ScGaSe2Te (space group #44) | HSE12s (remark: doubtful: it includes the strain energy of another functional's geometry) | ΔH_mix relative to Sc2Se2Te (Immm) and Ga2Se2Te (Immm) 67.99 meV atom⁻¹